DFT results

AFQMC gives BaRbP in F-43m a bulk modulus B of 21 GPa.